a mean-field microkinetic model on optB88-vdW//rev-vdW-DF2 (worse than guessing on published processes) predicts that IrSi thermal ALD (IrCl(CO)3 → SiCl4 → H2 pulse sequence) on IrSi(011) (Si-terminated, b < a < c) (doses: 10 Pa for 2 s then 100 Pa for 10 s then 100 Pa for 10 s, with 5 s purges) (remark: this model missed its lab check; growth from the precursor alone may be false; the model has no sink for the precursor's carbon, so any that stays limits growth; some by-products' volatility is assumed; saturation is unsure, as dense layers rebuild the surface; no growth of IrSi, with solid C favoured; that may be false, as this functional puts deposition too far uphill) has a net Ir growth per cycle (100 °C) of 0.00 atoms/nm² and a net Si growth per cycle (100 °C) of 0.00 atoms/nm².

r²SCAN+rVV10 predicts that Rh3 cluster adsorbed on Si(111) with 1 ML H (H to top Si atom ratio of 1:1) (most stable structure found, including reactions with the surface) (remark: it reacts with the surface, and a lower structure may well be missing) has a shortest Rh-Rh distance within the cluster of 2.66 Å, a shortest distance to a surface H atom of 1.66 Å, a net Hirshfeld spin moment on the cluster of 0.0 μB and an adhesion energy against the free cluster frozen in this shape (positive if bound) of 11.92 eV.

GGA-PBEsol predicts that Zr-alloyed SrTiO3 perovskite with 1 Zr on the Ti sublattice per 4 formula units (fully strained epitaxial (001) film on LaNiO3, P4 phase) (remark: not checked against measurements; for one orientation of the dopants) has a strain energy relative to the stress-free cell of 117.9 meV per formula unit, a mean in-plane stress (positive if tensile) of -10.0 GPa and an imposed biaxial strain (positive if tensile) of -3.84 %.

PBEsol on r²SCAN geometries gives ruthenium diffusion by exchange with a vacancy in HfN (Fm-3m) (replacing nitrogen, with a nitrogen-site vacancy as its partner) (remark: not checked against measurements) a solute-vacancy binding energy (positive if they attract) of 0.04 eV.

r²SCAN+rVV10 predicts that the reaction Si-C + NH3 → Si-NH2 + H-C of one molecule with one Si-C bond in hydrogenated amorphous silicon carbonitride (SiCN:H) with 21% H (modelled as Si46N32C26H28) (at one 1.96 Å bond picked for a low transition state, with the attacked Si bonded to 1 H and 3 C, and the leaving C to 4 Si at angles of 87°, 99° and 117° to the bond) (remark: this method missed its lab check on reaction energies; the glass is a bond-switching model; this glass's gap and easiest reactions may be those of defects) has a reaction energy (from the free gas and the empty glass, negative if favourable) of -0.69 eV.

B2GP-PLYP-D3(BJ)//ωB97X-D3(BJ) predicts that the gas-phase dissociative electron attachment e⁻ + IrO2Br → IrO2 + Br⁻ (remark: not checked against measurements) has a thermochemical threshold energy at 0 K of -0.09 eV.

r²SCAN+rVV10 predicts that the reaction Si-O + HBr → Si-Br + H-O of one molecule with one Si-O bond in organosilicate glass (SiCOH) with 25% of its bridges as Si-CH2-Si (Si32C16O48H32 model) (at one 1.62 Å bond picked for a low product, with the attacked Si bonded to 4 O, and the leaving O to 2 Si at an angle of 131° to the bond, with the molecule beside it, before it reacts) (remark: the glass is a bond-switching model) has a Bader charge of the attacked Si of 3.27 e, a Bader charge of the leaving O of -1.64 e, a Bader charge of the molecule's Br of -0.18 e and a Bader charge of the transferred H of 0.19 e.

LAK on r²SCAN geometries gives an O atom (bonded to 2 In and 2 Zn; 2.93 Å from the defect) at an O vacancy (charge 0; the missing O was bonded to 3 In and 1 Zn; nearest metals Zn at 1.8 Å, In at 2.0 Å, In at 2.5 Å, In at 2.7 Å and Zn at 2.8 Å) in non-crystalline In-Zn oxide of metal composition In:Zn = 1:1 (remark: such values missed their lab check; a learned potential made the glass) a quadrupole coupling C_Q of ¹⁷O of 1.46 MHz.

transition-state theory on RPBE with PBEsol's prefactor predicts that one adsorbed molybdenum atom at a step with a triangular microfacet (B type) on the (0001) surface of ruthenium (remark: the same calculation in r2SCAN+rVV10 missed its lab check on barriers) has a rate per path of descending the step by a hop (25 °C) of 0.021 s⁻¹, a rate per path of descending the step by a hop (100 °C) of 14 s⁻¹, a rate per path of descending the step by a hop (250 °C) of 25000 s⁻¹ and a rate per path of descending the step by a hop (400 °C) of 1.6e+06 s⁻¹.

optB86b-vdW predicts that an antiparallel bilayer of WSi2N4 sliding from AbBcBbA BaAcAaB to AbBcBbA CbBaBbC stacking (stacking order: bottom → top, anions: uppercase) (remark: not checked against measurements; sensitive to the choice of valence shells) has an interlayer binding energy (in AbBcBbA BaAcAaB stacking) of 29.87 meV/Å², a sliding barrier (out of AbBcBbA BaAcAaB stacking) of 39.60 meV per unit cell, a sliding barrier per area (out of AbBcBbA BaAcAaB stacking) of 5.406 meV/Å², a sliding barrier (out of AbBcBbA CbBaBbC stacking) of 0.62 meV per unit cell and a peak interlayer shear stress (out of AbBcBbA BaAcAaB stacking) of 1124 MPa.

HSE06 on r²SCAN geometries gives an In atom (bonded to 6 O at 2.07 to 2.42 Å) in InGaZnO4 with an amorphous structure (defect-free quenched configuration #1) (remark: such values missed their lab check, which had only other elements; a learned potential made the glass) a quadrupole coupling C_Q of ¹¹⁵In of 126 MHz.

r²SCAN gives silicon (space group Fd-3m) substitutionally doped with aluminum to 7.7×10²⁰ atoms/cm³ (1.56 atomic percent) (periodic dopants in the neutral charge state, lattice vectors of the r2SCAN-relaxed undoped host) a mean linear lattice strain if the cell were freed of 0.140 % and a linear lattice strain per dopant density of 1.80 Å³.